Calculated properties

In2Ga3Al3N8 [No. 8], under uniaxial strain of +1% in the [001] direction by DFT-PBE => longest distance from In to its first shell of neighbours 2.159 Å, mean transverse strain -0.260 %